| compound | space group | method | result |
|---|---|---|---|
| potassium sodalite (K$_4$Al$_3$Si$_3$O$_{12}$Cl) | - | r2SCAN | K-site V$_{zz}$ 0.56 ×10²¹ V/m²; quadrupole asymmetry parameter for potassium 0.00; size of the K NMR quadrupolar coupling C$_Q$ 0.812 MHz; maximum potassium nuclear quadrupole resonance (NQR) frequency 0.406 MHz; Al-site V$_{zz}$ -0.32 ×10²¹ V/m²; quadrupole asymmetry parameter for aluminum 0.00 |
| Ag2HgSnTe2S2 | C2 | r²SCAN+rVV10 | Ag-site V$_{zz}$ -7.26 ×10²¹ V/m²; quadrupole asymmetry parameter for silver 0.49; Sn-site V$_{zz}$ -1.28 ×10²¹ V/m²; quadrupole asymmetry parameter for tin 0.66; Te-site V$_{zz}$ 37.6 ×10²¹ V/m²; quadrupole asymmetry parameter for tellurium 0.99 |